compound	symmetry	functional	elastic constant C44 [GPa]	Poisson's ratio (Hill average)	longitudinal speed of sound in a polycrystal [km/s]	transverse speed of sound in a polycrystal [km/s]	elastic Debye temperature [K]
Hf2 N6 Ta1 V3	R32	SevenNet-l3i5 (machine-learned potential)	97.74	0.316	6.326	3.281	504.8